At the r2SCAN meta-GGA level, the (331) surface of CdZn7Se8 (F-43m) shows a surface energy of 0.54 J/m2. According to HSE06 hybrid DFT, triclinic Mg2B2O5 has a computed band gap of 7.14 eV. According to r²SCAN+rVV10, HgAg2SiTe3Se (No. 8) (remark: with most of the surface rearranged) has an elongation of the equilibrium shape of 1.02, a flatness of the equilibrium shape of 1.13, a share of the equilibrium shape on its main form of face of 25 % and a sphericity of the equilibrium shape of 0.94. According to HSE06 hybrid DFT, Mo2In18TeO36 (No. 147) has a computed band gap with spin-orbit coupling of 3.43 eV, a density of 7.05 g/cm³ and an energy above competing phases of 29 meV/atom. According to r2SCAN meta-GGA, Pd12AgBi3 (P4/mmm) has a formation energy of -0.20 eV/atom. According to r2SCAN meta-GGA, BiCu3Se4 (I-42m) has a magnetic moment of 0.00 μB/atom. At the r²SCAN+U level, Mg3WO6 (R-3) shows a bulk modulus of 146 GPa. At the r2SCAN meta-GGA level, Hf (Fm-3m) (no spin) shows a formation energy of 0.09 eV/atom. At the r2SCAN meta-GGA level, Hf4RuCu (F-43m) shows a bulk modulus of 143 GPa. According to optB86b-vdW, Hg(SCN)2 (C2/m) has a magnetic moment of 0.00 μB/atom. At the r2SCAN meta-GGA level, Mn6Sr7O19 (No. 12) shows a density of 5.31 g/cm³, an energy above competing phases of 5 meV/atom and a cohesive energy of 5.34 eV/atom. At the r²SCAN+rVV10 level, a BiLa3O(100) slab (No. 221) shows a surface energy of 0.84 J/m2.